Formula  Case  Method  Remark  Result
α-cristobalite SiO$_{2}$(101) slab with a surface concentration of 4.9 F atoms per nm²  etch step (*O)2SiF2 + H(g) → (*O)SiHF2 + *O• (H• breaking the Si-O back bond, from the Si side; once the site has reacted with 1 HF), simulation cell with a 1.63 nm² cross-section parallel to the surface  transition-state theory on HSE06-D3(BJ)//r²SCAN+rVV10  this method missed its lab check on barriers; semilocal DFT tends to lower or remove radicals' barriers  log10 of the pseudo-first-order rate constant in s⁻¹ per free site, from the gas at 1 Torr and 25 °C -39.9; log10 of the pseudo-first-order rate constant in s⁻¹ per free site, from the gas at 1 Torr and 250 °C -20.6; log10 of the pseudo-first-order rate constant in s⁻¹ per free site, from the gas at 1 Torr and 600 °C -10.4
clean Si(001)-2×1, with its top two layers of Ge  reaction SiH4(g) → SiH3* + H* (dissociative adsorption) at the two atoms of one dimer (bare Ge and bare Ge), 2.36 nm² cell  transition-state theory on rev-vdW-DF2//r²SCAN+rVV10  r2SCAN+rVV10 missed its lab check on barriers  lg(r/s⁻¹) per free surface site, gas → TS, 1 Torr, 400 °C -0.7; lg(r/s⁻¹) per free surface site, gas → TS, 1 Torr, 600 °C 0.2; lg(r/s⁻¹) per free surface site, gas → TS, 1 Torr, 800 °C 0.9; lg(r/s⁻¹) per free surface site, gas → TS, 1 Torr, 1000 °C 1.4; common logarithm of the rate constant in s⁻¹ for the adsorbed reactant to cross the barrier at 400 °C 6.5; common logarithm of the rate constant in s⁻¹ for the adsorbed reactant to cross the barrier at 600 °C 7.7
(111) surface of silicon with every outermost atom terminated by a single fluorine atom  etch step (*Si)3SiF + H2O(g) → (*Si)2SiF(OH) + *SiH (H2O breaking the Si-Si back bond), computational cell spanning 1.15 nm² in the surface plane  transition-state theory on RPBE//r²SCAN+rVV10  r2SCAN+rVV10 missed its lab check on barriers  common logarithm of the rate in s⁻¹ per empty site for crossing the barrier from the gas at 1 Torr and 25 °C -26.9; common logarithm of the rate in s⁻¹ per empty site for crossing the barrier from the gas at 1 Torr and 250 °C -14.4; common logarithm of the rate in s⁻¹ per empty site for crossing the barrier from the gas at 1 Torr and 600 °C -7.6
F-covered Ge(111)  reaction H2(g) + F* → H* + HF(g) (exchange with a surface group; the two bonds swap partners) at a surface Ge atom, 1.25 nm² cell  transition-state theory on HSE06-D3(BJ)//r²SCAN+rVV10 with a ωB97M-V cluster correction  not checked against measurements  lg(r/s⁻¹) per free surface site, gas → TS, 1 Torr, 300 °C -11.2; lg(r/s⁻¹) per free surface site, gas → TS, 1 Torr, 400 °C -8.9; lg(r/s⁻¹) per free surface site, gas → TS, 1 Torr, 500 °C -7.2